DFT results

At the DFT-r2SCAN level, Ba2CuTeSe6 (I4/m) (at 1.5 gigapascals) shows a volumetric strain of -3.230 %.

At the PBE0@PBE level, a 2D sheet of WSeTe (both in-plane lattice constants changed by -2%) (remark: doubtful) shows an EA of 3.3 eV.